Within PBEsol, LiYTe₂ (R3̄m) is found to have an elastic constant C13 of 21.36 GPa, an elastic constant C33 of 57.44 GPa, an elastic constant C44 of 19.89 GPa, a Poisson's ratio (Hill average) of 0.247, a longitudinal speed of sound in a polycrystal of 3.547 km/s and a transverse speed of sound in a polycrystal of 2.055 km/s.